DFT results

| Formula | Symmetry | Case | Method | Remark | Result |
|---|---|---|---|---|---|
| V₄Fe₄Co | I4/mmm | - | r2SCAN meta-GGA | doubtful | ΔH_f 0.07 eV per atom |
| Pd₂AgCu₂In | P6̄m2 | under an applied pressure of 4 GPa | r2SCAN meta-GGA | - | volume change -2.666 % |